Computed values

rVV10 run on HfTiNbIn in No. 99 finished: density of states N(E) averaged over approximately EF ± 0.2 eV = 0.983 states/eV per atom, average band velocity magnitude at EF = 3.262 10⁵ m/s
HISS run on BaCuPF in P4/nmm, on the lattice of BaMnPF finished: density of states N(E) averaged over approximately EF ± 0.2 eV = 0.323 states/eV per atom
DFT-r2SCAN run on Si3Ge in No. 225, in the Ga3Ge lattice (remark: doubtful: the k-mesh, or the interpolation on it, may be too coarse) finished: density of states N(E) averaged over approximately EF ± 0.2 eV = 0.444 states/eV per atom, average band velocity magnitude at EF = 14.30 10⁵ m/s
DFT-r2SCAN run on CaCdCu4 in No. 216 finished: density of states N(E) averaged over approximately EF ± 0.2 eV = 0.554 states/eV per atom, direction-averaged Drude plasma frequency = 5.672 eV, direction-averaged ρλ = 9.840 10⁻¹⁶ Ω m²
TM run on Ti2CuPdGa2 in No. 187 finished: density of states N(E) averaged over approximately EF ± 0.2 eV = 0.785 states/eV per atom
DFT-HSE06 run on Mg2Co3In in Cmmm finished: density of states N(E) averaged over approximately EF ± 0.2 eV = 0.262 states/eV per atom, near-EF spin polarization = -23.59 %, maximum site-projected spin moment = 1.971 μ_B
rVV10 run on HfSeTe in No. 156, at a pressure of 3 GPa finished: density of states N(E) averaged over approximately EF ± 0.2 eV = 0.258 states/eV per atom
SCAN run on Zr2PdSb3 in No. 115, +1.5% (001) biaxial strain finished: density of states N(E) averaged over approximately EF ± 0.2 eV = 0.515 states/eV per atom, E_strain = 5.178 meV/atom, direction-averaged in-plane stress σip (positive for tension) = 2.517 GPa
DFT-HSE06 run on FeNi4 in Immm finished: density of states N(E) averaged over approximately EF ± 0.2 eV = 0.366 states/eV per atom, near-EF spin polarization = -38.98 %, maximum site-projected spin moment = 3.369 μ_B
SCAN run on Sn6TeSe3 in No. 38 finished: density of states N(E) averaged over approximately EF ± 0.2 eV = 0.360 states/eV per atom
optPBE-vdW run on NbSb in P213 finished: density of states N(E) averaged over approximately EF ± 0.2 eV = 0.853 states/eV per atom
DFT-r2SCAN run on hexagonal WC, uniaxial strain ∥ [0001]: +2.4%, transverse dimensions constant finished: density of states N(E) averaged over approximately EF ± 0.2 eV = 0.119 states/eV per atom, E_strain = 17.74 meV/atom, applied uniaxial stress (σ > 0 for tension) = 22.13 GPa